Crystal & Space group & System & Method & Result \\
\hline
Zr4CuZn & P4/mmm & on the lattice of Ti4CuZn & r²SCAN & average nearest-neighbour interatomic distance 2.664 Å; mean Zr-site bond distance (CN = 12) 2.853 Å \\
Sr2LuWO6 & C2/m & +2.25% shear strain between [100] and [010] & r²SCAN & average nearest-neighbour interatomic distance 2.100 Å; minimum distance from Lu to its nearest neighbors 2.172 Å; longest Lu–neighbour distance in the first coordination sphere 2.183 Å \\
TiAgZn & P-6m2 & on the lattice of HfAgZn & r²SCAN & average nearest-neighbour interatomic distance 2.722 Å; mean Ti-site bond distance (CN = 14) 2.990 Å \\
Al3NP2 & P-4m2 & +3% uniaxial strain along [001], other dimensions held & r²SCAN & average nearest-neighbour interatomic distance 2.185 Å; minimum distance from N to its nearest neighbors 2.037 Å; longest N–neighbour distance in the first coordination sphere 2.041 Å \\
CdGa2GeO6 & P-3m1 & on the lattice of CdGa2SnO6 & r²SCAN+D3(BJ) & average nearest-neighbour interatomic distance 1.936 Å; mean Ge-site bond distance (CN = 6) 2.034 Å \\
Mo4Cu3Pt & Cmm2 & on the lattice of Mo4Ir3Pt & r²SCAN & average nearest-neighbour interatomic distance 2.662 Å; mean Cu-site bond distance (CN = 12) 2.752 Å \\
gamma-cesium lead iodide & - & -2.4% uniaxial strain along [100], other dimensions held & HSE & average nearest-neighbour interatomic distance 3.327 Å; minimum distance from Cs to its nearest neighbors 3.927 Å; longest Cs–neighbour distance in the first coordination sphere 4.265 Å \\
Ti3Ir2NiZn3 & P-62m & on the lattice of Ti3Ir2NiAl3 & r²SCAN & average nearest-neighbour interatomic distance 2.549 Å; mean Zn-site bond distance (CN = 2) 2.419 Å \\
V5Zn & Cmmm & on the lattice of V5Au & r²SCAN & average nearest-neighbour interatomic distance 2.511 Å; mean Zn-site bond distance (CN = 14) 2.822 Å \\
Mg3ZnSi2O8 & Cm & +3% uniaxial strain along [001], other dimensions held & HSE & average nearest-neighbour interatomic distance 1.862 Å; minimum distance from Si to its nearest neighbors 1.726 Å; longest Si–neighbour distance in the first coordination sphere 1.877 Å \\
Sr3Sn2O7 & Cmmm & on the lattice of Ba3Sn2O7 & r²SCAN & average nearest-neighbour interatomic distance 2.221 Å; mean distance between the Sr site and its first-shell neighbors 2.851 Å \\
Al4AsSb3 & R3m & on the lattice of Ga4AsSb3 & r²SCAN & average nearest-neighbour interatomic distance 2.577 Å; mean Al-site bond distance (CN = 4) 2.610 Å \\